Calculated properties

orthorhombic Mg₅Y₃ (0 1 0) surface (Cmmm), Y-terminated, with 2 Mg beneath and, on the other side, YMg₃-terminated, with Y beneath; r2SCAN; mean E_surf 0.98 J m-2; azimuthally averaged mean surface stress (tensile > 0) 0.4 N/m
Sc4ZrN5 (Immm), (011) surface, ending in half a plane of Sc over N and Zr and, on the other side, ending in half a plane of Sc over N, Sc, N, Sc, N and Sc; r2SCAN; mean E_surf 2.18 J m-2; azimuthally averaged mean surface stress (tensile > 0) 1.0 N/m